Calculated properties

When GeCl<sub>4</sub> adsorbate on a hydroxylated monoclinic HfO<sub>2</sub>(-111) surface with terminal and bridging OH coverages of 2.3 and 2.3 per nm², respectively (associative (non-dissociative) adsorption at 0.76 nm⁻²) is calculated with ωB97M-V//r²SCAN+rVV10 (remark: not checked against measurements; at best metastable, as a reacted form is lower in r2SCAN+rVV10), the adsorption energy (negative if bound) is -1.50 eV.

We ran RPBE//r²SCAN+rVV10 on the removal of one surface atom as Mo(g) on Mo(100) slab, initially bare, with Cl surface coverage of 1.3 atoms per square nanometre (in-plane supercell area: 0.79 nm2) (remark: not checked against measurements; a rebuilt layer, which a real surface needn't reach; an upper bound; r2SCAN+rVV10's magnetism here may be an artefact) and found that its removal energy (at the easiest site found, with any ligands taken from the surface) is 5.89 eV.

When the O atom (of those within 4 Å) whose 1s level changes most at an O vacancy holding one H (charge -1; with two electrons trapped on metals) in amorphous In-Ga oxide (In:Ga = 1:2) is calculated with HSE06 ΔSCF on r²SCAN geometries (remark: not checked against measurements; a learned potential made the glass; without the cell's charged background, about 0.2 eV higher per unit of positive charge; some sites may ionize in a larger cell; most sites are probably less stable than at charge +1), the core-level O 1s binding-energy shift (relative to its element's mean in the defect-free film, mean over 5 sites) is -0.42 eV, the core-level O 1s binding-energy shift (relative to its element's mean in the defect-free film, lowest of 5 sites) is -1.19 eV and the core-level O 1s binding-energy shift (relative to its element's mean in the defect-free film, highest of 5 sites) is 0.05 eV.

We ran optB88-vdW//r²SCAN+rVV10 on MoCl5 adsorbed on α-cristobalite SiO2(101) with 4.9 single silanols per nm² (1.63 nm² cell) (remark: not checked against measurements; includes a surface proton's move) and found that its molecular adsorption energy (negative if bound) is -1.07 eV.

We ran r²SCAN on r²SCAN+rVV10 geometries on the reaction Si-H + H2O → Si-OH + H2 of one molecule with one Si-H bond in hydrogenated amorphous silicon carbonitride (a-SiCN:H, 39 at.% H, Si<sub>36</sub>N<sub>22</sub>C<sub>28</sub>H<sub>54</sub> cell) (at a representative 1.49 Å Si–H bond, with the attacked Si coordinated by 1 H, 1 N and 2 C, and the leaving H by 1 Si) (remark: the same calculation in r2SCAN+rVV10 missed its lab check on reaction energies; the glass is a bond-switching model) and found that its reaction energy (from the free gas and the empty glass, with the by-product removed to the gas, negative if favourable) is -0.89 eV.

When vacancy-compensated Ba-doped HfO<sub>2</sub> in the antipolar Pbca structure, 3.12% Ba on cation sites, 1.56% V_O on O sites (+2% biaxial strain relative to the polar phase's (111) plane, lowest-energy orientation for this phase, one Hf<sub>31</sub>BaO<sub>63</sub> SQS cell) is calculated with r²SCAN+rVV10, the effective coordination number of Ba is 7.5, the mean bond length of Ba is 2.633 Å, the effective coordination number of Hf is 6.6, the mean bond length of Hf is 2.142 Å, the effective coordination number of O is 3.3 and the mean bond length of O is 2.142 Å.

We ran HSE06 on r²SCAN geometries on an O atom (bonded to 3 In and 1 Zn; 3.74 Å from the defect) at an O vacancy (charge +2; the missing O was bonded to 2 In and 2 Zn; nearest metals Zn at 2.3 Å, In at 2.6 Å, Zn at 2.8 Å, In at 2.8 Å and Ga at 3.1 Å) in amorphous mixed oxide of indium, gallium and zinc in the atomic proportions 5:1:3 (remark: such values missed their lab check; a learned potential made the glass; includes a lasting rearrangement of the glass) and found that its quadrupole coupling C_Q of ¹⁷O is 1.60 MHz.

When the gas-phase ion-pair formation e⁻ + GeCl(NMe2)2 → Ge(NMe2)2⁺ + Cl⁻ + e⁻ is calculated with B2GP-PLYP-D3(BJ)//ωB97X-D3(BJ) (remark: not checked against measurements), the thermochemical threshold energy at 0 K is 6.01 eV.

We ran transition-state theory on rev-vdW-DF2//r²SCAN+rVV10 on the etch step (*O)(*Si)(*SiH)SiF + HF(g) → (*O)(*SiH)SiF2 + *SiH (HF breaking the Si-Si back bond; O inserted in one of its back bonds) on Si(100)-(2×1), with one H on each dimer atom (1.18 nm² cell) (remark: r2SCAN+rVV10 missed its lab check on barriers) and found that its log10 of the rate of crossing the barrier in s⁻¹ (from the gas at 1 Torr, per free site, 25 °C) is -16.5, its log10 of the rate of crossing the barrier in s⁻¹ (from the gas at 1 Torr, per free site, 250 °C) is -8.1, its log10 of the rate of crossing the barrier in s⁻¹ (from the gas at 1 Torr, per free site, 600 °C) is -3.5, its log10 of the rate constant of crossing the barrier in s⁻¹ (from the adsorbed state, 25 °C) is -12.5, its log10 of the rate constant of crossing the barrier in s⁻¹ (from the adsorbed state, 250 °C) is -1.8 and its log10 of the rate constant of crossing the barrier in s⁻¹ (from the adsorbed state, 600 °C) is 3.9.

When an N dangling-bond defect (two Si back bonds) near the nitrogen-incorporated SiO<sub>2</sub>/Si(110) interface (0.3 Å into the amorphous SiO2 from interface 2, total charge +1, reaction: among the atoms of N-H + H on an anion, a step that breaks Si-Si, Si-H, Si-H and N-H and forms Si-N, Si-Si and H-H) is calculated with r²SCAN + transition-state theory with a kT/h prefactor (remark: one path at one site in one model; a more direct path may be much lower; more than one step, with one saddle converged; a lower spin state wasn't relaxed; not checked against measurements), the log10 of the zero-point-corrected forward rate per second (at 125 °C) is -7.4, the log10 of the zero-point-corrected forward rate per second (at 400 °C) is 1.1, the log10 of the zero-point-corrected reverse rate per second (at 125 °C) is -6.6 and the log10 of the zero-point-corrected reverse rate per second (at 400 °C) is 1.6.

We ran HSE06 on r²SCAN geometries on a Ga atom (bonded to 4 O; 2.38 Å from the defect) at interstitial H (charge -1; as a hydroxyl; nearest metals Zn at 2.2 Å, Ga at 2.4 Å, Ga at 2.6 Å, In at 2.7 Å and Ga at 3.1 Å) in amorphous-phase InGaZnO<sub>4</sub> (remark: such values missed their lab check; a learned potential made the glass; the structure isn't a minimum in HSE06; metals trap two of the electrons, and in HSE06 such forms are almost never as stable as charge +1; includes a lasting rearrangement of the glass; the sign means little, as η is near 1) and found that its quadrupole coupling C_Q of ⁷¹Ga is -10.6 MHz.

We ran PBEsol + Boltzmann transport with a constant relaxation time on Y3Os8B6 (space group Fmmm) (r2SCAN structure, axes a < b < c) (remark: the same calculation in r2SCAN missed its lab check on Hall coefficients for a constant mean free path) and found that its ordinary weak-field Hall coefficient at 295 K (negative if electron-like) (field along a) is 4.27 ×10⁻¹⁰ m³/C, its ordinary weak-field Hall coefficient at 295 K (negative if electron-like) (field along b) is 6.73 ×10⁻¹⁰ m³/C, its ordinary weak-field Hall coefficient at 295 K (negative if electron-like) (field along c) is -1.99 ×10⁻¹⁰ m³/C and its ordinary weak-field Hall coefficient at 295 K (negative if electron-like) (averaged over directions) is 3.00 ×10⁻¹⁰ m³/C.

When the reaction AlCpCl* → Al(Cp)* + Cl* on Al-terminated γ-TiAl(110) is calculated with rev-vdW-DF2 (remark: this method missed its lab check), the activation barrier from the adsorbed reactant is 0.27 eV.

When a C atom (bonded to O and 3 C; C-O 1.41 Å, C-C 1.53 to 1.56 Å) of gaseous bis(1-dimethylamino-2-methyl-2-propoxo)germanium (Ge(dmamp)2) (isolated molecule) is calculated with r²SCAN ΔSCF on r²SCAN+rVV10 geometries, the core-level C 1s binding energy (from the vacuum level, calibrated to one measured line) is 291.27 eV, the core-level C 1s binding-energy shift (relative to C bonded to 4 H in gaseous CH4) is 0.43 eV, the initial-state part of the C 1s shift (relative to C bonded to 4 H in gaseous CH4) is 1.85 eV and the final-state (screening) part of the C 1s shift (relative to C bonded to 4 H in gaseous CH4) is -1.42 eV.

We ran PBEsol ΔSCF on HSE06 geometries on a Ga atom (bonded to 4 N at 1.94 to 1.97 Å; 4.9 Å from the defect's centre; 5.9 Å into the GaN from the interface at the Ga face (0001) of GaN) at interstitial H (charge -1; 5.2 Å into the GaN from the interface at the Ga face (0001) of GaN) in a stack of SiO2 on the polar faces of GaN (remark: atoms' shifts narrowly missed their lab check; one small model of the interface) and found that its core-level Ga 2p binding-energy shift (relative to the same atom without the defect) is -0.28 eV, its initial-state part of the Ga 2p shift (relative to the same atom without the defect) is -0.28 eV and its final-state (screening) part of the Ga 2p shift (relative to the same atom without the defect) is 0.00 eV.

We ran r²SCAN+rVV10//rev-vdW-DF2 on the net ALD reaction Mo(C<sub>6</sub>H<sub>6</sub>)<sub>2</sub>(g) + 2 SiH<sub>2</sub>I<sub>2</sub>(g) → MoSi<sub>2</sub>(s) + 4 HI(g) + 2 C<sub>6</sub>H<sub>6</sub>(g) (remark: this method missed its lab check, putting depositions too far uphill) and found that its electronic reaction energy is -0.51 eV, its reaction free energy with each gas at 1 bar (200 °C) is -2.47 eV, its reaction free energy with each gas at 1 bar (300 °C) is -2.84 eV and its reaction free energy with each gas at 1 bar (400 °C) is -3.22 eV.